amorphous InGaZnO₄ with a low mass density of 4.75 g cm⁻³, In atom (neighbours O at 2.08, 2.12, 2.25 and 2.32 Å; nearest metal Ga at 2.95 Å; 1.89 Å from the defect) with the most spin in its sphere at an O vacancy (charge +1; the missing O was bonded to 1 In and 2 Zn; nearest metals In at 1.9 Å, Zn at 2.4 Å, Zn at 2.7 Å, Ga at 3.2 Å and Ga at 3.4 Å)
functional: LAK on r2SCAN geometries
remark: not checked against measurements; a learned potential made the glass; the isotropic part lacks core polarization; this form is never the stable one in HSE06
isotropic hyperfine interaction with the indium-115 nucleus: 4550 MHz
¹¹⁵In hyperfine coupling tensor principal component (smallest in magnitude): 4463 MHz
¹¹⁵In A-tensor principal value (middle by absolute value): 4472 MHz
strongest principal hyperfine coupling to the indium-115 nucleus: 4714 MHz